- PPt2 (P4/mmm, no. 123): DFT (LDA) atomic volume 15.4 A^3/atom
- CO5PuRb (P63/mmc, no. 194): DFT-r2SCAN (remark: doubtful) conduction-band effective mass 8.34 m_e
- Co3Cu5 (P4/mmm): DFT-PBEsol atomic volume 11.0 A^3/atom
- delafossite CuO2Sc (R-3m, no. 166): DFT-PBEsol GH 46.01 GPa, Hill Young's modulus EH 125.1 GPa, second-order elastic constant C11 217.1 GPa, second-order elastic constant C12 71.86 GPa, second-order elastic constant C13 108.6 GPa